Computed values

amorphous indium gallium zinc oxide with an atomic ratio of In:Ga:Zn = 5:1:6, O atom (bonded to 2 In and 2 Zn at 1.91 to 2.32 Å), quenched sample no. 4, free of defects / r²SCAN with semicore states (remark: such values missed their lab check; a learned potential made the glass; the sign means little, as η is near 1) / C_Q(¹⁷O) 2.43 MHz
non-crystalline InGaZnO4, O atom (bonded to 1 In, 1 Ga and 1 Zn; 3.99 Å from the defect) at interstitial H (charge +1; as a hydroxyl; nearest metals Zn at 2.3 Å, Zn at 2.5 Å, In at 2.5 Å, In at 2.6 Å and In at 2.8 Å) / HSE06 on r²SCAN geometries (remark: such values missed their lab check; a learned potential made the glass) / C_Q(¹⁷O) 4.65 MHz
reaction Hdmap* → dmap* + H* on Ni/Si-terminated NiSi(111), Hdmap: 1-dimethylamino-2-propanol, dmap: 1-dimethylamino-2-propoxide / rev-vdW-DF2 (remark: not checked against measurements) / reaction energy E_rxn, non-interacting separate adsorbates -1.41 eV
Ru2P (Pnma), r2SCAN structure, axes b < a < c / DFT-HSE06 / (ρ₀λ)_a, constant mean free path 21.6 ×10⁻¹⁶ Ω m² / ρλ along the b axis at constant λ 43.0 ×10⁻¹⁶ Ω m² / c-axis ρ₀λ figure of merit in the constant-mean-free-path approximation 25.0 ×10⁻¹⁶ Ω m² / ρλ (constant λ, from direction-averaged σ) 27.4 ×10⁻¹⁶ Ω m²
amorphous In-Ga-Zn oxide (In:Ga:Zn = 1:3:6), O atom (bonded to 4 Zn; 2.97 Å from the defect) at interstitial H (charge +1; as a hydroxyl; nearest metals Zn at 2.4 Å, Zn at 2.5 Å, Zn at 2.5 Å, Zn at 2.6 Å and Ga at 2.8 Å) / HSE06 on r²SCAN geometries (remark: such values missed their lab check; a learned potential made the glass; the sign means little, as η is near 1) / C_Q(¹⁷O) 2.23 MHz
bare TiSi2(001) (C54 phase) vs OH-terminated amorphous SiO2 (4.1 groups/nm²), initial uptake of HfCl4 after the inhibitor butylphosphonic acid (100 Pa; a layer with a one-molecule gap in each cell wherever it stays), 10 Pa precursor partial pressure / transition-state theory on optB88-vdW//r²SCAN+rVV10 (no better than guessing on published processes) (remark: r2SCAN+rVV10 missed its lab check on sticking probabilities; first steps on ideal surfaces, not a film's selectivity; one patch of a glass that a learned potential made; the slab has a lower form; this approach missed its lab check on selectivity; uptake on SiO2 may be too high; uptake on TiSi2(001) is rough) / log₁₀(r(TiSi2(001))/r(SiO2)), T = 150 °C 0.0 / log₁₀(r(TiSi2(001))/r(SiO2)), T = 250 °C 0.0
Au⁻ formation from gaseous Au(CO) by electron attachment with loss of neutral CO / ωB97M-V//ωB97X-D3(BJ) (remark: not checked against measurements) / thermochemical threshold at 0 K -1.43 eV
low quartz (SiO2), Sb_Si, μ_tot(q = +1) = 0 μB, μ_tot(q = 0) = 1 μB / HISS + one-dimensional multiphonon theory with HSE06 coupling (remark: one vibration describes it poorly; depends on where the coupling is taken; such values missed their lab check badly, and real capture can be far faster) / direct MPE hole capture cross section at 300 K (initial charge 0) 1.8e-22 cm²